First-principles data

When tetragonal NiZn (101) is calculated with the study of adsorption in the RPA (on RPBE's orbitals and structures), the RPA energy of atop CO relative to its most stable non-atop site is -0.05 eV and the RPA energy of H at the top site relative to its most stable non-top site is 0.32 eV.
We ran the study of adsorption in the RPA (on RPBE's orbitals and structures) on hexagonal B1 Hf3 Ni2 Rh3 (101̄0) (P6̄2m) and found that its RPA energy of atop CO relative to its most stable non-atop site is 0.02 eV.
We ran the study of adsorption in the RPA (on RPBE's orbitals and structures) on orthorhombic Al1 Cu1 Pt3 (100) (Cmmm) (sites: 2) and found that its RPA energy of atop CO relative to its most stable non-atop site is 0.06 eV.
We ran the study of adsorption in the RPA (on RPBE's orbitals and structures) on B2 ruthenium aluminide (110) (Pm3̄m) and found that its RPA energy of atop CO relative to its most stable non-atop site is -0.46 eV.
We ran the study of adsorption in the RPA (on RPBE's orbitals and structures) on monoclinic Mo1 Ru2 (201̄) (C2/m) and found that its RPA energy of atop CO relative to its most stable non-atop site is -0.15 eV.
We ran the study of adsorption in the RPA (on RPBE's orbitals and structures) on tetragonal Cu1 Ge3 La2 Ni4 (001) (P4̄m2) and found that its RPA energy of atop CO relative to its most stable non-atop site is 0.20 eV.
When hexagonal C2 Ga1 Nb4 Zn1 (0001) (P6̄m2) is calculated with the study of adsorption in the RPA (on RPBE's orbitals and structures), the RPA energy of atop CO relative to its most stable non-atop site is 0.74 eV.
We ran the study of adsorption in the RPA (on RPBE's orbitals and structures) on the (110) surface of MoRu (Cmmm) and found that its RPA energy of atop CO relative to its most stable non-atop site is -0.31 eV.
When the (111) surface of Pt2HfSi (Cmcm) (sites: 2) is calculated with the study of adsorption in the RPA (on RPBE's orbitals and structures), the RPA energy of atop CO relative to its most stable non-atop site is -0.07 eV.
When the (001) surface of Hf11N12 (P-1) is calculated with the study of adsorption in the RPA (on RPBE's orbitals and structures), the RPA energy of atop CO relative to its most stable non-atop site is -0.39 eV.
When hexagonal As1 Cu7 (0001) (P6̄m2) (sites: 2) is calculated with the study of adsorption in the RPA (on RPBE's orbitals and structures), the RPA energy of atop CO relative to its most stable non-atop site is -0.07 eV.
When the (101) surface of ScZr2N3 (Immm) is calculated with the study of adsorption in the RPA (on RPBE's orbitals and structures), the RPA energy of atop CO relative to its most stable non-atop site is -0.12 eV.
When tetragonal Hf1 Ir2 Ni1 (111) (P4/mmm) is calculated with the study of adsorption in the RPA (on RPBE's orbitals and structures), the RPA energy of atop CO relative to its most stable non-atop site is -0.03 eV.
We ran the study of adsorption in the RPA (on RPBE's orbitals and structures) on hexagonal Mg1 Ni6 Si4 (101̄1) (P6̄m2) and found that its RPA energy of atop CO relative to its most stable non-atop site is -0.13 eV.
When L12 Pt₃Al (111) is calculated with the study of adsorption in the RPA (on RPBE's orbitals and structures), the RPA energy of atop CO relative to its most stable non-atop site is -0.03 eV and the RPA energy of H at the top site relative to its most stable non-top site is 0.18 eV.
When monoclinic Cu1 Hf4 Si4 (001) (C2/m) is calculated with the study of adsorption in the RPA (on RPBE's orbitals and structures), the RPA energy of atop CO relative to its most stable non-atop site is 0.24 eV.
When L12 TmPt₃ (111) (sites: 2) is calculated with the study of adsorption in the RPA (on RPBE's orbitals and structures), the RPA energy of atop CO relative to its most stable non-atop site is 0.04 eV.
We ran the study of adsorption in the RPA (on RPBE's orbitals and structures) on the (001) surface of Hf2CuGe2 (C2/m) and found that its RPA energy of atop CO relative to its most stable non-atop site is -0.31 eV.
We ran the study of adsorption in the RPA (on RPBE's orbitals and structures) on orthorhombic Cu1 Ga2 Pt2 Tb1 (001) (Cmmm) (sites: 2) and found that its RPA energy of atop CO relative to its most stable non-atop site is -0.12 eV.
We ran the study of adsorption in the RPA (on RPBE's orbitals and structures) on ruthenium (0001) (sites: 2) and found that its RPA energy of atop CO relative to its most stable non-atop site is -0.18 eV.
When orthorhombic Ir4 Si4 Sm3 (001) (Immm) is calculated with the study of adsorption in the RPA (on RPBE's orbitals and structures), the RPA energy of atop CO relative to its most stable non-atop site is 0.19 eV.